Simulation summary

formula; symmetry; functional; remark; vt (polycrystal) [km s⁻¹]; Debye temperature from elastic wave velocities [K]
Ni₃PdRh₈Ti₄; No. 139; PET-OMat-S (machine-learned potential); -; 3.265; 452.9
Hf3ZrNi4Ga2BiSb; C2; PET-OMat-S (machine-learned potential); -; 2.676; 335.6
CoO₆Pt₂; No. 162; GGA-PBEsol; -; 2.589; 397.3
NbRuV₄; No. 38; PET-OMAD-S (machine-learned potential); -; 2.688; 376.8
Ag₃NbPdPt; No. 6; GGA-PBEsol; -; 2.012; 267.9
Ge₂PtRuZr₂; No. 26; PET-OMat-S (machine-learned potential); -; 2.691; 347.1
C₃N₆ScY; No. 8; MACE-MPA-0 (machine-learned potential); -; 3.645; 528.9
ordered ScMnSi₀.₅Ge₀.₅; No. 31; MACE-MPA-0 (machine-learned potential); not the ground state; 3.256; 424.3